crystal; system; method; remark; result
antipolar Pbca ZrO₂ (001) slab in vacuum (6 cation layers); reference cell for hkl: 10.1 × 5.3 × 5.1 Å, O → NH substitutions per face: 2 per 53 Å²; r2SCAN on r2SCAN+rVV10 geometries; "not checked against measurements; sensitive to the arrangement of H"; vacuum-level difference ΔE_vac between the two sides (absolute value) 0.00 eV
free-standing TiO₂ in the rutile structure (P42/mnm, (001) slab, thickness = 10 cation layers); 2×2 supercell, 8 HF adsorbed on each surface per 84 Å² cell; r2SCAN+rVV10; "not checked against measurements; sensitive to the arrangement of H"; "vacuum-level difference ΔE_vac between the two sides (absolute value) 0.03 eV; change in ionization potential relative to the bare film (from the bulk VBM, averaged over both surfaces) 1.71 eV"
antipolar Pbca HfO₂ (201) slab in vacuum (8 cation layers); hkl in the 10.0 × 5.2 × 5.0 Å cell setting, 3 H₂O/74 Å² adsorbed on each face; r2SCAN on r2SCAN+rVV10 geometries; "not checked against measurements; sensitive to the arrangement of H"; vacuum-level difference ΔE_vac between the two sides (absolute value) 0.37 eV
a free-standing (101) film of 5 cation layers cut from tetragonal (P42/nmc) Hf0.5Zr0.5O2; indexed on a 3.6 × 3.6 × 5.2 Å cell, Hf and Zr in alternate planes, with 2 H2O taken up on each face per 45 Å² cell; LDA on r2SCAN+rVV10 geometries; "not checked against measurements; it may have no barrier to the lower form; sensitive to the arrangement of H; only metastable"; vacuum-level difference ΔE_vac between the two sides (absolute value) 0.15 eV
isolated slab of 5 cation layers cut parallel to the (001) plane of β-Ga₂O₃ (space group C2/m); Miller indices referred to a 12.2 × 3.0 × 5.8 Å cell, clean surface; LDA on r2SCAN+rVV10 geometries; not checked against measurements; vacuum-level difference ΔE_vac between the two sides (absolute value) 1.18 eV
free-standing GeO₂ in the rutile structure (P42/mnm, (101) slab, thickness = 6 cation layers); 2×1 supercell, 5 HF adsorbed on each surface per 46 Å² cell; PBEsol on r2SCAN+rVV10 geometries; "not checked against measurements; some molecules are loosely bound and turn easily; sensitive to the arrangement of H"; vacuum-level difference ΔE_vac between the two sides (absolute value) 0.52 eV
free-standing 4-cation-layer (10-10) slab of hexagonal P-3m1 La₂O₃; Miller indices referred to a 3.9 × 3.9 × 6.1 Å cell, 2×1 surface cell, 2 HF adsorbed per 48 Å² cell on each surface; r2SCAN on r2SCAN+rVV10 geometries; "not checked against measurements; sensitive to the arrangement of H"; vacuum-level difference ΔE_vac between the two sides (absolute value) 0.01 eV
free-standing fluorite-type CeO₂ (Fm-3m) nanosheet with (100) faces and 6 cation layers; NH substituted for O on both faces, 1 per face per 29 Å² cell; HSE06 on r2SCAN+rVV10 geometries; "not checked against measurements; sensitive to the arrangement of H"; "vacuum-level difference ΔE_vac between the two sides (absolute value) 0.00 eV; change in ionization potential relative to the bare film (from the bulk VBM, averaged over both surfaces) -0.66 eV"